Simulation summary

## LaErIr<sub>2</sub>Al (space group C2, monoclinic)
v2-sregTM results
DOS within ~0.4 eV of E<sub>F</sub>: 1.237 states/eV per atom
near-E<sub>F</sub> spin polarization: -55.43 %
largest local magnetic moment (spin contribution): 2.808 μB